hydroxyl-covered wurtzite-type ZnO(0001) with 5.6 bridged OH groups per nm², those unreacted O-H bonds that were held in place (4 per cell) around the step O-H* + SiMe3(NMe2) → O-SiMe3* + HNMe2, 1.1 nm² cell by finite-field PBEsol (remark: not checked against measurements; the slab has an unscreened polarization field; the product may have lower forms; each bond is taken as a local mode) -> combined infrared band strength of their stretches following the step, for polarisation normal to the surface 8 km/mol
a-SiO2 with 4.1 surface OH sites per nm², band of the symmetric C-H stretch of CH3 bonded to C (one mode per cell) at the reacting site before the step O-H* + O-Ru(EtCp)* → (O)2Ru* + EtCpH (earlier: Ru(EtCp)(dmpd) binds at O-H and loses dmpd as Hdmpd; dmpd = 2,4-dimethylpentadienyl), 1.5 nm² cell by r²SCAN+rVV10 (remark: one small patch, and a learned potential made the glass) -> mean internuclear distance r of the bonds taking part in the stretch 1.093 angstrom, Cartesian harmonic force constant k coupling the two atoms along their bond 29.8 eV/Å²
amorphous In-Zn mixed oxide with a molar In-to-Zn ratio of 1:3, O atom (bonded to 1 In and 3 Zn; 3.44 Å from the defect) at an O vacancy (charge 0; the missing O was bonded to 2 In and 1 Zn; nearest metals In at 2.0 Å, In at 2.1 Å, Zn at 2.6 Å, Zn at 2.8 Å and Zn at 3.4 Å) by HSE06 on r²SCAN geometries (remark: such values missed their lab check; a learned potential made the glass; it may ionize in a larger cell) -> electric quadrupole coupling constant C_Q of the O-17 nucleus 2.43 MHz
Si–O bond cleavage in SiF3-OSi(OH)3 (a cluster model of SiO2) by H3PO4 in aqueous solution, 2 further explicit waters, etchant at 1 mol/L, associative path by ωB97M-V/SMD//B3LYP-D4 (remark: this method missed its lab check; a lower path may exist) -> activation free energy at 25 °C (largest rise from the reactants or any earlier minimum) 46.6 kJ/mol, decadic logarithm of the Eyring–Polanyi rate per bond in s⁻¹ at 25 °C with etchant at 1 mol dm⁻³ 4.6, per-bond log_10(k_TST/L mol⁻¹ s⁻¹) at 25 °C in the dilute limit 4.6
SiH(CH3)3 adsorbed on a (111) iridium surface already carrying 3.1 acetylacetonate groups per square nanometer, 1.61 nm² cell, acac: acetylacetonate by rev-vdW-DF2 (remark: this method missed its lab check on clean surfaces; the layer has a lower arrangement that the search missed; the search may have missed a lower arrangement of the layer) -> energy of adsorption (negative = exothermic) -0.33 eV
atomistic model 2 of the all-amorphous SiO2-on-InGaZnO4 stack, O atom (bonded to 1 O at 1.44 Å, 1 Ga at 1.92 Å and 1 In at 2.34 Å; 3.2 Å from the defect's centre; 2.3 Å into the amorphous InGaZnO4 from the interface) at a Ga vacancy with added H (charge 0; 1.3 Å into the amorphous InGaZnO4 from the interface) in a stack by r²SCAN ΔSCF on HSE06 geometries (remark: atoms' shifts narrowly missed their lab check; one small model of the interface; includes a wider rearrangement of the stack; atoms move off their sites) -> O 1s binding energy shift with respect to the same atom without the defect 1.08 eV
protonolysis reaction W(CH3)5(OH)(g) + H2O(g) → W(CH3)4(OH)2(g) + CH4(g) by transition-state theory with Eckart tunneling on PW6B95-D3(BJ)//ωB97X-D3(BJ) (remark: the same calculation in ωB97M-V missed its lab check on rates) -> log10 k_HPL at 100 °C (k in cm³/molecule/s) -21.1, log10 k_HPL at 200 °C (k in cm³/molecule/s) -19.8, log10 k_HPL at 300 °C (k in cm³/molecule/s) -18.9, log10 k_HPL at 400 °C (k in cm³/molecule/s) -18.3
bare cubic TaN(100), distorted, Si atom (bonded to 4 O, and to N of the surface) of intact adsorbed Si(OEt)4, coverage 0.65 per nm² by r²SCAN ΔSCF on r²SCAN+rVV10 geometries (remark: its lab check passed, but had no case like this; the thin slab distorts; the surface is metastable, as it has a lower form; the slab is probably too thin, so it may be 0.4 eV off; the hole is probably overscreened in this small cell) -> Si 2p3/2 core-level binding energy relative to E_F (calibrated against one experimental peak) 103.20 eV
gaseous CF3COOH, name: trifluoroacetic acid by G0W0@ωB97X-D3(BJ)//ωB97X-D3(BJ) (remark: not checked against measurements) -> ionization energy of occupied level 16, counted from the highest, degenerate levels grouped 38.8 eV
zincblende InP, substitutional Mo impurity at the In site (MoIn), in its lowest form at each charge by HSE -> principal value of the isotropic elastic dipole tensor, P, for q = +1 and E_F = E_VBM (positive = expansive) -3.2 eV
gaseous Zn(Me-amd)2, name: bis(N,N'-dimethylacetamidinato)zinc by G0W0@ωB97X-D3(BJ)//ωB97X-D3(BJ) -> ionization energy of occupied level 1, counted from the highest, degenerate levels grouped 7.5 eV
hydroxylated α-Al2O3(0001), with 15.3 bridging OH per nm², reaction O-H* + Ta(NtBu)(NMe2)3 → O-Ta(NtBu)(NMe2)2* + HNMe2 (first ligand exchange), 1.37 nm² cell by transition-state theory on r²SCAN+rVV10 (remark: this method missed its lab check on barriers; a lower path may exist) -> log10 of the rate constant (s⁻¹) for reaction from the adsorbed state at 100 °C 2.6, log10 of the rate constant (s⁻¹) for reaction from the adsorbed state at 200 °C 4.6, log10 of the rate constant (s⁻¹) for reaction from the adsorbed state at 300 °C 5.9, log10 of the rate constant (s⁻¹) for reaction from the adsorbed state at 400 °C 6.8
amorphous In-Zn oxide (In:Zn = 2:1), O atom (bonded to 2 In and 2 Zn; to 2 In and 1 Zn without the defect; 2.47 Å from the defect) at interstitial H (charge -1; as H on metal; nearest metals In at 1.9 Å, In at 2.0 Å, Zn at 2.5 Å, Zn at 2.8 Å and In at 3.0 Å) by LAK on r²SCAN geometries (remark: such values missed their lab check; a learned potential made the glass; usually not the lowest form at this charge) -> electric quadrupole coupling constant C_Q of the O-17 nucleus 2.05 MHz
ZnF2(110), top Zn atom (originally bonded to 5 F) carrying 2 CH3COO (the surface has 2 F fewer), 1.65 nm² cell by r²SCAN+rVV10 (remark: a state may be metastable) -> atoms-in-molecules (AIM) Bader charge of Zn 1.50 e, combined Bader charge of the ligands -1.32 e, Δz(Zn), outward positive 0.14 angstrom, shortest Zn–surface bond length 2.03 angstrom, number of surface atoms still bonded to the Zn atom 4
SiH3CH3 adsorbed on Co/Si-terminated CoSi(100) precovered with 3.4 CH2CHCH2 per nm², 1.17 nm² cell by rev-vdW-DF2 (remark: the layer rearranges into a higher form than its reference, and a lower one may exist) -> net Bader charge of the adsorbate -0.07 e, change in surface work function after adsorption 0.11 eV, ω_max of the adsorbate (harmonic) 3015 1/cm
hydrolysis of the B-O bond in B(OH)2-OSi(OH)3 (a borosilicate glass cluster model) by water in aqueous solution, 6 further explicit waters, in pure water, associative path by ωB97M-V/C-PCM//B3LYP-D4 (remark: this method missed its lab check; the change with temperature is unreliable) -> base-10 logarithm of the per-bond Eyring rate (s⁻¹) in neat water at 80 °C 4.6, base-10 logarithm of the per-bond Eyring rate (s⁻¹) in neat water at 160 °C 4.1
amorphous In-Zn mixed oxide with a molar In-to-Zn ratio of 5:1, O atom (bonded to 4 In; 3.14 Å from the defect) at interstitial H (charge +1; as a hydroxyl; nearest metals Zn at 2.4 Å, In at 2.6 Å, Zn at 2.7 Å, In at 2.7 Å and In at 2.8 Å) by r²SCAN (remark: such values missed their lab check; a learned potential made the glass) -> electric quadrupole coupling constant C_Q of the O-17 nucleus 3.44 MHz, asymmetry η_Q of the quadrupole coupling tensor 0.82
a single Hf adatom at a B step (with a triangular microfacet) of Pt(111) by transition-state theory on RPBE with PBEsol's prefactor (remark: the same calculation in r2SCAN+rVV10 missed its lab check on barriers; a lower route may have been missed; the adatom is metastable, as it's lower once it enters or rearranges the surface; the program warned about an electronic state; the prefactor is assumed, and may be tenfold off; only a scale, as the barrier is under 3 kT) -> exchange rate per path for step descent at 25 °C 2.2e+11 s⁻¹, exchange rate per path for step descent at 100 °C 3.4e+11 s⁻¹, exchange rate per path for step descent at 250 °C 5.9e+11 s⁻¹, exchange rate per path for step descent at 400 °C 7.9e+11 s⁻¹
the gas-phase dissociative ionization e⁻ + ZnEt(SMe) → ZnEt + SMe⁺ (rearranged) + 2 e⁻ by CCSD(T)//ωB97X-D3(BJ) (remark: not checked against measurements) -> thermodynamic threshold energy at 0 K 11.30 eV
bare tetragonal SrTiO3(001), SrO-ended, ordered monolayer of the thiol C10H5F17S (R-SH → RS* + H*, R = 1H,1H,2H,2H-perfluorodecyl, H* on a surface anion), 3.3 molecules per nm², 1 per cell by r²SCAN+rVV10 on rev-vdW-DF2 geometries (remark: this kind of calculation missed its lab check; such changes were mostly too negative) -> work function shift ΔΦ on coating (vacuum-level step, excluding band bending) 4.40 eV
Si–Ge bond oxidation in Si(OH)2F-GeH3 (SiGe cluster model) by aqueous H2O2, 3 further explicit waters, etchant at 1 mol/L, multistep oxidation by LC-ωPBE-D3(BJ)/SMD//B3LYP-D4 (remark: this method missed its lab check; in ωB97M-V/SMD it lies below a neighboring minimum, so is no barrier from that side) -> Gibbs free energy of the first transition state (Si-O bond formation and H transfer) relative to the separated reactants at 25 °C 46.5 kJ/mol
TaI2* → TaI* + I* on C-precovered, Al-terminated Al3Ta(110) (9.3 C/nm²), 1.4 nm² cell by rev-vdW-DF2 (remark: the layer has a lower arrangement that the search missed; the surface itself rearranges; counts from the reactant's rearranged layer; the top may be too high, as its layer is in a higher form than the reactant's; the search may have missed a lower arrangement of the layer; may include a further rebuilding of the surface) -> breaking Ta-I bond distance at the TS 5.80 angstrom, magnitude of the imaginary vibrational wavenumber at the saddle point, slab kept rigid 9 1/cm, zero-point energy correction to the forward activation energy 0.00 eV
hexagonal tantalum boride (TaB2) (space group P6/mmm, hexagonal), Ni diffusion by exchange with a vacancy, on Ta's site, paired with a vacancy of Ta by RPBE on r²SCAN geometries (remark: the same calculation in r2SCAN missed its lab check) -> diffusion activation energy at constant vacancy concentration 4.68 eV
near-interfacial V_O in an amorphous Al2O3/SiO2 bilayer, both layers amorphous, 0.9 Å into the amorphous SiO2 from interface 1, total charge 0, reaction: Si-Si + H2O → Si-OH + H-Si by r²SCAN+rVV10 (remark: one path at one site in one model; an end point may not be fully relaxed; the path dips below its end; the products have a lower arrangement; not checked against measurements) -> final-state energy relative to the isolated neutral site and gas-phase H2O 0.19 eV
amorphous Ga-Zn mixed oxide with a molar Ga-to-Zn ratio of 5:1, O atom (bonded to 2 Ga and 1 Zn at 1.82 to 1.93 Å), defect-free, quenched sample 3 by r²SCAN (remark: such values missed their lab check; a learned potential made the glass) -> electric quadrupole coupling constant C_Q of the O-17 nucleus 5.46 MHz, asymmetry η_Q of the quadrupole coupling tensor 0.45
gaseous BMe(NH2)2, name: diamino(methyl)borane by binary-encounter-Bethe (BEB) theory on G0W0 levels//ωB97X-D3(BJ) (remark: not checked against measurements) -> ⟨σ_ion v⟩ for Maxwellian electrons at kT_e = 2 eV 2.6e-16 m³/s, ⟨σ_ion v⟩ for Maxwellian electrons at kT_e = 3 eV 2.1e-15 m³/s, ⟨σ_ion v⟩ for Maxwellian electrons at kT_e = 5 eV 1.4e-14 m³/s, ⟨σ_ion v⟩ for Maxwellian electrons at kT_e = 10 eV 7.3e-14 m³/s
Si(111) slab with every first-layer Si singly terminated by F, surface F atom (bonded to Zr of the adsorbate; 0.1 Å above the adsorbate-free surface's top heavy atom) beside reacted ZrCl4 (split into Cl3FZr (with F from the slab, on F) and Cl (on Si)), coverage 0.87 per nm² by r²SCAN on r²SCAN+rVV10 geometries (remark: an idealized termination; other products may be lower) -> Bader effective charge of fluorine in the ground state -0.74 e, Bader atomic charge q(F) in the core-hole final state, hole charge counted -0.03 e
an extra Rh atom in amorphous SiOₓ with x = 1.75, charge +2, mean over cells' lowest sites by r²SCAN (remark: the glass is a bond-switching model) -> spin moment of the whole cell (N↑ − N↓) 1 μ_B
gas-phase ligand-exchange reaction Si(CH3)4 + GeH4 → SiH(CH3)3 + GeH3CH3 by ωB97M-V//ωB97X-D3(BJ) (remark: not checked against measurements) -> ΔH_rxn at 298 K 20.1 kJ/mol, Δ_rG(100 °C, 1 bar) 9.5 kJ/mol, Δ_rG(200 °C, 1 bar) 6.8 kJ/mol, Δ_rG(300 °C, 1 bar) 4.1 kJ/mol, Δ_rG(400 °C, 1 bar) 1.4 kJ/mol
bixbyite In2O3 (space group Ia-3), Mg on In's site next to Mo on In's site, charge +1, spin 1/2, on the In site with 6 O at a mean 2.18 Å and the In site with 6 O at a mean 2.19 Å, about C1 symmetry, nucleus: In with 6 O at 2.12 to 2.29 Å, 3.34 Å from the atom with the most spin by DD-PBE0 on HSE06 geometries (remark: the sign means little, as η is near 1) -> C_Q(¹¹⁵In) -115 MHz
RuSi (space group Pm-3m), Cu migration by the vacancy mechanism, on Ru's site, paired with a vacancy of Ru by RPBE on r²SCAN geometries (remark: not checked against measurements) -> solute–vacancy binding enthalpy at 0 K (positive when the pair is bound) 0.07 eV
pristine Rh(111) slab, band of the Co-C stretch of C bonded to Co, O and three Rh (mixed with the skeletal bend at Rh bonded to C, O and 9 Rh; the lower in wavenumber of 2 such; one mode per cell) at the reacting site after the step CoCp(CO)2 → Co(C5H5)(CO)* + CO*, 1.0 nm² cell by GGA-PBEsol (remark: the product may have lower forms) -> mean internuclear distance r of the bonds taking part in the stretch 1.824 angstrom